TaCu3TeS3 (R3m, rhombohedral) was studied in r2SCAN+rVV10 with independent particles and HSE06's gap, where its spread of the onset of absorption between polarisations equals 0.05 eV, its electronic permittivity by independent particles equals 7.02, its limiting solar efficiency of a film 500 nm thick equals 3.4 % and its absorption coefficient at 589 nm equals 0.00 per μm.
NbCuO3F (P-1, triclinic) was studied in r2SCAN+U with independent particles and r2SCAN+U's gap, where its spread of the onset of absorption between polarisations equals 0.36 eV, its electronic permittivity by independent particles equals 4.92, its absorption coefficient at 589 nm equals 0.00 per μm and its limiting solar efficiency of a film 30 nm thick equals 3.8 %.
InY3Se6 (Cmc2_1, orthorhombic) was studied in r2SCAN with independent particles and HSE06's gap, where its spread of the onset of absorption between polarisations equals 0.18 eV, its electronic permittivity by independent particles equals 6.91, its limiting solar efficiency of a film 500 nm thick equals 8.6 % and its absorption coefficient at 589 nm equals 0.00 per μm.
WZn2O4 (Imm2, orthorhombic) (gap: G0W0, wavelength: 248, thickness: 500) was studied in r2SCAN with independent particles and G0W0's gap, where its spread of the onset of absorption between polarisations equals 0.18 eV, its absorption coefficient at 248 nm equals 24.48 per μm, its limiting solar efficiency of a film 500 nm thick equals 17.9 % and its electronic permittivity by independent particles equals 5.50.
NdSb3Te6 (P2_1/m, monoclinic) was studied in r2SCAN with independent particles and HSE06's gap, where its spread of the onset of absorption between polarisations equals 0.07 eV, its electronic permittivity by independent particles equals 21.22, its limiting solar efficiency of a film 500 nm thick equals 17.7 % and its absorption coefficient at 589 nm equals 47.98 per μm.
Within r2SCAN with independent particles and HSE06's gap, Al4C2SeS (I-4) is found to have a spread of the onset of absorption between polarisations of 0.14 eV, an electronic permittivity by independent particles of 6.14, a limiting solar efficiency of a film 500 nm thick of 1.3 % and an absorption coefficient at 589 nm of 0.00 per μm.
Within r2SCAN+U with independent particles and r2SCAN+U's gap, vanadium(II) oxide (Pmmn, orthorhombic) is found to have a spread of the onset of absorption between polarisations of 0.19 eV, an electronic permittivity by independent particles of 5.81, an absorption coefficient at 589 nm of 0.00 per μm and a limiting solar efficiency of a film 30 nm thick of 1.21 %.
Nd2BaS4 (Pnma, orthorhombic) was studied in r2SCAN with independent particles and HSE06's gap, where its spread of the onset of absorption between polarisations equals 0.22 eV, its electronic permittivity by independent particles equals 5.74, its limiting solar efficiency of a film 500 nm thick equals 3.9 % and its absorption coefficient at 589 nm equals 0.00 per μm.
Within r2SCAN with independent particles and HSE06's gap, hexagonal zinc metatitanate (gap: HSE06, wavelength: 589, thickness: 500) is found to have a spread of the onset of absorption between polarisations of 0.07 eV, an absorption coefficient at 589 nm of 0.00 per μm, a limiting solar efficiency of a film 500 nm thick of 0.0 %, an electronic permittivity by independent particles of 4.78 and a Abbe number of 26.8.
Within r2SCAN with independent particles and HSE06's gap, BeCu2SiTe4 (I-4, tetragonal) is found to have a spread of the onset of absorption between polarisations of 0.11 eV, an electronic permittivity by independent particles of 9.28, a limiting solar efficiency of a film 500 nm thick of 15.8 % and an absorption coefficient at 589 nm of 2.29 per μm.
Within r2SCAN with independent particles and HSE06's gap, Mg2CdTe3 (Cc) (gap: HSE06, wavelength: 589, thickness: 30) is found to have a spread of the onset of absorption between polarisations of 0.03 eV, an absorption coefficient at 589 nm of 0.00 per μm, a limiting solar efficiency of a film 30 nm thick of 2.06 % and an electronic permittivity by independent particles of 5.70.
Within r2SCAN with independent particles and HSE06's gap, TiSn2O4 (P42/mbc) (gap: HSE06, wavelength: 589, thickness: 500) is found to have a spread of the onset of absorption between polarisations of 0.57 eV, an absorption coefficient at 589 nm of 1.46 per μm, a limiting solar efficiency of a film 500 nm thick of 17.8 % and an electronic permittivity by independent particles of 6.00.
Within r2SCAN+rVV10 with independent particles and G0W0's gap, Cd2Hg2MgTe5 (I-4m2, tetragonal) is found to have a spread of the onset of absorption between polarisations of 0.07 eV, an electronic permittivity by independent particles of 8.10, a limiting solar efficiency of a film 30 nm thick of 11.8 % and an absorption coefficient at 589 nm of 10.64 per μm.
Within r2SCAN with independent particles and HSE06's gap, inverse trirutile Mn2TeO6 (P4_2/mnm, tetragonal) (gap: HSE06, wavelength: 365, thickness: 500) is found to have a spread of the onset of absorption between polarisations of 0.00 eV, an absorption coefficient at 365 nm of 74.30 per μm, a limiting solar efficiency of a film 500 nm thick of 15.0 % and an electronic permittivity by independent particles of 7.18.
Li4Mo3O8 (C2) was studied in r2SCAN+U with independent particles and r2SCAN+U's gap, where its spread of the onset of absorption between polarisations equals 2.05 eV, its electronic permittivity by independent particles equals 4.87, its absorption coefficient at 589 nm equals 1.74 per μm and its limiting solar efficiency of a film 50 nm thick equals 3.4 %.
Within r2SCAN with independent particles and HSE06's gap, Ga2Se5 (C2/m, monoclinic) is found to have a spread of the onset of absorption between polarisations of 0.29 eV, an electronic permittivity by independent particles of 9.99, a limiting solar efficiency of a film 500 nm thick of 14.0 % and an absorption coefficient at 589 nm of 0.00 per μm.
RhAgK2I6 (P-3m1, trigonal) was studied in r2SCAN+rVV10 with independent particles and HSE06's gap, where its spread of the onset of absorption between polarisations equals 0.51 eV, its electronic permittivity by independent particles equals 4.97, its limiting solar efficiency of a film 500 nm thick equals 22.9 % and its absorption coefficient at 589 nm equals 2.89 per μm.
Within r2SCAN with independent particles and HSE06's gap, In2AgSbTe2 (I-4m2, tetragonal) is found to have a spread of the onset of absorption between polarisations of 0.18 eV, an electronic permittivity by independent particles of 10.40, a limiting solar efficiency of a film 500 nm thick of 19.1 % and an absorption coefficient at 589 nm of 15.00 per μm.
Within r2SCAN with independent particles and r2SCAN0's gap, Sc2Ge2O7 (Fd-3m) (gap: own, wavelength: 193, thickness: 500) is found to have a spread of the onset of absorption between polarisations of 0.00 eV, an absorption coefficient at 193 nm of 0.00 per μm, a limiting solar efficiency of a film 500 nm thick of 0.0 %, an electronic permittivity by independent particles of 3.67 and a Abbe number of 60.4.
Bi3AsTe6 (R3m, rhombohedral) was studied in r2SCAN with independent particles and HSE06's gap, where its spread of the onset of absorption between polarisations equals 0.00 eV, its electronic permittivity by independent particles equals 24.41, its limiting solar efficiency of a film 500 nm thick equals 23.1 % and its absorption coefficient at 589 nm equals 72.47 per μm.
Within r2SCAN+rVV10 with independent particles and HSE06's gap, CuMnInSe3 (Cm) is found to have a spread of the onset of absorption between polarisations of 0.21 eV, an electronic permittivity by independent particles of 7.60 and an absorption coefficient at 589 nm of 7.39 per μm.
InS (P3m1) was studied in r2SCAN with independent particles and HSE06's gap, where its spread of the onset of absorption between polarisations equals 0.07 eV, its electronic permittivity by independent particles equals 6.82, its limiting solar efficiency of a film 500 nm thick equals 6.9 % and its absorption coefficient at 589 nm equals 0.00 per μm.
Within r2SCAN with independent particles and HSE06's gap, BaSi6ON8 (Imm2, orthorhombic) (gap: HSE06, wavelength: 589, thickness: 500) is found to have a spread of the onset of absorption between polarisations of 0.39 eV, an absorption coefficient at 589 nm of 0.00 per μm, a limiting solar efficiency of a film 500 nm thick of 0.0 %, an electronic permittivity by independent particles of 3.79 and a Abbe number of 45.8.
Within r2SCAN with independent particles and HSE06's gap, PbTi2O6 (Pbcn) (gap: HSE06, wavelength: 589, thickness: 500) is found to have a spread of the onset of absorption between polarisations of 0.13 eV, an absorption coefficient at 589 nm of 0.00 per μm, a limiting solar efficiency of a film 500 nm thick of 0.9 %, an electronic permittivity by independent particles of 5.72 and a Abbe number of 15.7.